- (2×2) phase of fcc-site O on Ir(111) at 1/4 ML coverage, surface Ir atom (bonded to O and 9 Ir, and to C and Co of the adsorbate; 1.2 Å below the adsorbate-free surface's top heavy atom) beside intact adsorbed Co(CO)3(NO), adsorption density 0.98 nm⁻²: PBEsol ΔSCF on r2SCAN+rVV10 geometries (remark: its lab check passed, but had no case like this; partly dissociated, with a bond stretched by over 18%; at best metastable, as a reacted form is lower) Ir 4f7/2 BE (vs. E_F, one-point calibration to experiment) 60.90 eV, Ir 4f7/2 core-level shift with respect to the substrate line 0.10 eV